DFT results

ZrS in P4/nmm, Cl_S, site fraction 1/16 by DFT (r2SCAN) => cell parameter a 3.593 Å, cell parameter along the c axis 5.602 Å, mean dopant-site bond length (CN = 6) 2.802 Å, relative change in mean atomic volume 0.505 %
Fr₅HF₄ in I4/m by HISS => calculated band gap 4.16 eV